Calculated properties

Experimentally, Bi2 Se3 (R-3m) has a hole mass of 0.12 m_e.
Q: What does GGA-PBEsol give for Bi2 Se3 [Pnma] (remark: doubtful)?
A: The m_h* (harmonic average over directions) is 0.329 m0.

Task: estimate the PBE+D3(BJ) result for Ga1 In3 S1 Se3 [P3m1].
Answer: m_h* (harmonic average over directions) 0.154 m0

Task: estimate the LDA+U result for Mn1 O8 Pb3 V1 [R3m] (remark: doubtful).
Answer: m_h* (harmonic average over directions) 2.096 m0

Task: estimate the r²SCAN result for Ge3 N8 Zr3 [C2] ((100)-plane biaxial strain: -1%).
Answer: m_h* (harmonic average over directions) 1.064 m0, strain energy E_s 1.469 meV/atom and avg. in-plane stress (+ = tension) -1.752 GPa

Task: estimate the revPBE+D3(BJ) result for As1 Br1 Ca1 Cd1 [Pmm2] (remark: doubtful).
Answer: m_h* (harmonic average over directions) 1.788 m0

Q: What does LDA give for Mg2ScGa3O8 [Cm] (+0.75% biaxial strain in the (001) plane) (remark: doubtful)?
A: The m_h* (harmonic average over directions) is 1.091 m0.

Task: estimate the GGA-PBEsol result for Hg1 Mg1 Te3 Zn1 [Imm2] ((001)-plane biaxial strain: -1%).
Answer: m_h* (harmonic average over directions) 0.178 m0, strain energy E_s 0.984 meV/atom and avg. in-plane stress (+ = tension) -0.465 GPa

Task: estimate the GGA-PBEsol result for Al3 Ga5 N8 [Cm] (under uniaxial strain of +1.5% in the [001] direction).
Answer: m_h* (harmonic average over directions) 0.537 m0, strain energy E_s 2.237 meV/atom and longitudinal stress in uniaxial tension (+) or compression (−) 4.455 GPa